Q: What does PET-OMat-S (machine-learned potential) give for monoclinic La3 O6 Y1 in Cm (+1% biaxial strain in the (001) plane)?
A: The volume is 16.2 Å^3/atom.

Task: estimate the DFT (PBE) result for tetragonal Hf1 S4 Sn1 in P-4m2 (at 3 GPa).
Answer: DOS near EF (about ±0.2 eV) 0.107 states/eV per atom

Task: estimate the SevenNet-0+D3(BJ) (machine-learned potential) result for rhombohedral Mg2 S1 Te6 Zn5 in R3m.
Answer: bulk modulus K 46 GPa

Q: What does PET-MAD-S 1.6+D3(BJ) (machine-learned potential) give for In3NPAs in Imm2?
A: The volume is 22.3 Å^3/atom.

Q: What does rVV10 give for monoclinic ordered W0.25Mo0.75O3 in Pm (-1.2% biaxial strain in the (001) plane)?
A: The volume is 12.8 Å^3/atom.

Q: What does DFT (PBE) give for hexagonal B2 Ni7 Tm3 in P6_3/mmc?
A: The formation enthalpy is -0.55 eV/atom.

Task: estimate the SevenNet-l3i5 (machine-learned potential) result for tetragonal O9 Pb2 Sn1 Ti3 in P4/mmm.
Answer: formation enthalpy -2.25 eV/atom

Task: estimate the DFT (PBEsol) result for monoclinic O8 Ti3 W1 in Cm (-1.6% biaxial strain in the (001) plane).
Answer: DOS near EF (about ±0.4 eV) 0.223 states/eV per atom, E_strain 6.446 meV atom⁻¹ and mean in-plane stress σ∥ (positive = tensile) -5.682 GPa

Task: estimate the DFT-LDA result for monoclinic Mg1 O4 Sn1 Zn2 in Cm.
Answer: effective mass of electrons 0.22 m_e

In the lab, MoO3 (Pnma) shows a Debye temperature of 340 K (calorimetric, specific heat).
Task: estimate the PET-MAD-S 1.6 (machine-learned potential) result for ReO3-type molybdic oxide in Pm-3m.
Answer: polycrystalline longitudinal sound velocity 9.026 km s⁻¹, polycrystalline shear wave velocity 4.993 km s⁻¹ and θD^el 693.4 K

Task: estimate the DFT (PBEsol) result for cubic double perovskite Sr2FeCoO6.
Answer: DOS near EF (about ±0.2 eV) 0.409 states/eV per atom, spin polarization around the Fermi energy -62.16 % and largest single-site spin moment (m_max) 2.528 μB

Task: estimate the DFT (PBEsol) result for murashkoite (iron monophosphide) (remark: not the ground state).
Answer: magnetic moment 0.18 μB per atom

Task: estimate the GW (G0W0 from PBE) result for CsLiSO in P3m1.
Answer: calculated VBM–CBM gap 2.42 eV

Task: estimate the DFT (PBE) result for MnZnO2 in P3m1 (spins alternating (10-10) planes).
Answer: magnetic moment 0.00 μB per atom

Q: What does DFT (PBEsol) give for orthorhombic C2 Cd2 Nb1 in Imm2 (on the lattice of Cd2ReC2)?
A: The average nearest-neighbor distance ⟨dNN⟩ is 2.164 angstrom and the average nearest-neighbor distance at the 4-coordinate Nb site is 2.103 angstrom.

Task: estimate the DFT-LDA result for trigonal Cd3 S2 Se1 in P31m.
Answer: effective mass of electrons 0.08 m_e